First-principles data

Formula; Case; Method; Remark; Quadrupole coupling C_Q of ⁶⁷Zn [MHz]
InGaZnO4 (amorphous, low density, 5.53 g/cm³); "Zn atom (bonded to 4 O; 3.77 Å from the defect) at an O vacancy (charge +2; the missing O was bonded to 1 Ga and 3 Zn; nearest metals Ga at 2.3 Å, Zn at 2.6 Å, Zn at 3.1 Å, Zn at 3.5 Å and Ga at 3.6 Å)"; LAK on r2SCAN geometries; "such values missed their lab check; a learned potential made the glass; the sign means little, as η is near 1"; 23.8